{"formula": "amorphous InGaZnO4 of low density (4.75 g/cm³)", "case": "O atom (bonded to 1 In and 2 Zn; 3.43 Å from the defect) at an O vacancy (charge 0; the missing O was bonded to 2 In and 1 Zn; nearest metals In at 2.1 Å, In at 2.2 Å, Zn at 2.5 Å, Zn at 2.8 Å and Zn at 3.6 Å)", "xc": "r2SCAN", "remark": "such values missed their lab check; a learned potential made the glass", "quadrupole coupling C_Q of ¹⁷O [MHz]": 5.39, "field-gradient asymmetry η": 0.72}